Simulation summary

amorphous SiO2 with 4.1×10¹⁴ OH/cm², bis(ethylcyclopentadienyl)ruthenium adsorbed on a full inhibitor layer of dichlorodimethylsilane (bound by SiMe2Cl2 + H* → SiC2H6Cl* + HCl; 2.8 per nm²), less one molecule per cell,, 1.45 nm² periodic slab model; transition-state theory on HSE06-D3(BJ)//r2SCAN+rVV10 (remark: not checked against measurements; one patch of a glass that a learned potential made; the slab has a lower form; with estimated vibrations); Arrhenius activation energy for molecular desorption (250 °C): 0.82 eV; log10(k_des/s⁻¹) for molecular desorption at 150 °C: 8.4; log10(k_des/s⁻¹) for molecular desorption at 250 °C: 10.3; log10(k_des/s⁻¹) for molecular desorption at 350 °C: 11.6
bare W(110), Mo(CO)6 adsorbed on a full inhibitor layer of 3-hexyne (bound by hexyne → C6H9* + ½ H2; 3.4 per nm²), less one molecule per cell,, 1.48 nm² cell; transition-state theory on optB88-vdW//r2SCAN+rVV10 (remark: not checked against measurements; the adsorbed molecule has taken so much charge that it has all but reacted; with estimated vibrations); Arrhenius activation energy for molecular desorption (250 °C): 3.19 eV; log10(k_des/s⁻¹) for molecular desorption at 150 °C: -18.5; log10(k_des/s⁻¹) for molecular desorption at 250 °C: -11.2; log10(k_des/s⁻¹) for molecular desorption at 350 °C: -6.3
amorphous Si3N4 with 4.3 NH2 and 4.3 NH per nm², trichloro(cyclopentadienyl)hafnium adsorbed, 1.16 nm² cell; transition-state theory on rev-vdW-DF2//r2SCAN+rVV10 (remark: not checked against measurements; one patch of a glass that a learned potential made; the slab has a lower form); Arrhenius activation energy for molecular desorption (250 °C): 1.15 eV; log10(k_des/s⁻¹) for molecular desorption at 150 °C: 6.0; log10(k_des/s⁻¹) for molecular desorption at 250 °C: 8.6; log10(k_des/s⁻¹) for molecular desorption at 350 °C: 10.4; log10(k_des/s⁻¹) for molecular desorption at 450 °C: 11.7
amorphous Al2O3 with 7.2 OH per nm², bis(tert-butylimido)bis(dimethylamido)molybdenum adsorbed on a full inhibitor layer of aniline (bound by aniline + OH* → C6H6N* + H2O; 4.5 per nm²), less one molecule per cell,, 1.11 nm² cell; transition-state theory on HSE06-D3(BJ)//r2SCAN+rVV10 (remark: not checked against measurements; crowded by its periodic images; one patch of a glass that a learned potential made; the slab has a lower form; with estimated vibrations); Arrhenius activation energy for molecular desorption (250 °C): 0.80 eV; log10(k_des/s⁻¹) for molecular desorption at 150 °C: 10.1; log10(k_des/s⁻¹) for molecular desorption at 250 °C: 12.0